Calculated properties

## gallium zinc oxide (amorphous, 5 Ga per 1 Zn), Ga atom (bonded to 4 O; 3.87 Å from the defect) at an O vacancy (charge +2; the missing O was bonded to 3 Ga; nearest metals Ga at 2.2 Å, Ga at 2.4 Å, Ga at 2.5 Å, Ga at 2.5 Å and Ga at 2.8 Å)
r²SCAN results
remark: such values missed their lab check; a learned potential made the glass; includes a lasting rearrangement of the glass
⁷¹Ga NMR quadrupolar coupling parameter C_Q: 19.4 MHz
asymmetry parameter η of the electric field gradient tensor: 0.89

## amorphous indium gallium zinc oxide with an atomic ratio of In:Ga:Zn = 3:1:1, Ga atom (bonded to 5 O; 3.67 Å from the defect) at interstitial H (charge -1; as H on metal; nearest metals In at 1.8 Å, In at 2.3 Å, In at 2.7 Å, In at 3.0 Å and Ga at 3.2 Å)
r²SCAN results
remark: such values missed their lab check; a learned potential made the glass; usually not the lowest form at this charge
⁷¹Ga NMR quadrupolar coupling parameter C_Q: 6.7 MHz
asymmetry parameter η of the electric field gradient tensor: 0.49

## indium gallium oxide (amorphous, 1 In per 5 Ga), Ga atom (bonded to 4 O; 4.00 Å from the defect) at an O vacancy with one H 2.8 Å away (charge -1; as H on metal; the missing O was bonded to 3 Ga; the metals nearest to the vacant site are Ga at 1.5 Å, Ga at 1.7 Å, Ga at 2.2 Å, Ga at 3.2 Å and Ga at 3.3 Å)
HSE06 on r2SCAN geometries results
remark: such values missed their lab check; a learned potential made the glass; metals trap two of the electrons, and in HSE06 such forms are almost never as stable as charge +1
⁷¹Ga NMR quadrupolar coupling parameter C_Q: 30.0 MHz

## amorphous In-Ga-Zn oxide (In:Ga:Zn = 1:4:1), Ga atom (bonded to 4 O; 3.58 Å from the defect) (the higher in coupling of 2 such) at an O vacancy (charge +2; the missing O was bonded to 2 Ga and 2 Zn; nearest metals Ga at 2.0 Å, Zn at 2.4 Å, Ga at 2.8 Å, Zn at 2.9 Å and Zn at 3.3 Å)
HSE06 on r2SCAN geometries results
remark: such values missed their lab check; a learned potential made the glass
⁷¹Ga NMR quadrupolar coupling parameter C_Q: 34.7 MHz

## amorphous In-Ga oxide (In:Ga = 1:1), Ga atom (bonded to 5 O at 1.80 to 2.10 Å), defect-free, quenched sample 5
HSE06 on r2SCAN geometries results
remark: such values missed their lab check; a learned potential made the glass
⁷¹Ga NMR quadrupolar coupling parameter C_Q: -11.8 MHz

## amorphous indium gallium zinc oxide with an atomic ratio of In:Ga:Zn = 3:2:1, Ga atom (bonded to 4 O at 1.83 to 1.91 Å), non-defective cell, melt-quench realization 4
HSE06 on r2SCAN geometries results
remark: such values missed their lab check; a learned potential made the glass
⁷¹Ga NMR quadrupolar coupling parameter C_Q: 26.2 MHz

## amorphous indium gallium zinc oxide with an atomic ratio of In:Ga:Zn = 2:3:1, Ga atom (bonded to 4 O; to 5 O without the defect; 3.01 Å from the defect) at interstitial H (charge -1; as H on metal; nearest metals Ga at 1.9 Å, In at 1.9 Å, Ga at 3.0 Å, Ga at 3.2 Å and Ga at 3.3 Å)
LAK on r2SCAN geometries results
remark: such values missed their lab check; a learned potential made the glass; usually not the lowest form at this charge
⁷¹Ga NMR quadrupolar coupling parameter C_Q: -7.6 MHz

## indium gallium oxide (amorphous, 2 In per 1 Ga), Ga atom (bonded to 4 O; 3.02 Å from the defect) at interstitial H (charge -1; as H on metal; nearest metals In at 1.8 Å, In at 1.8 Å, Ga at 3.0 Å, Ga at 3.1 Å and In at 3.3 Å)
HSE06 on r2SCAN geometries results
remark: such values missed their lab check; a learned potential made the glass; usually not the lowest form at this charge
⁷¹Ga NMR quadrupolar coupling parameter C_Q: -14.6 MHz